MACE-MPA-0 (machine-learned potential) run on orthorhombic Zn5Co6Hf(010) surface in Cmmm, slab thickness = 18.2 Å finished: surface energy σ = 1.6 J m-2
HSE12s+SOC run on monoclinic Zr2Hf2N3(001) surface in C2/m, slab thickness = 10.8 Å finished: work function = 3.5 eV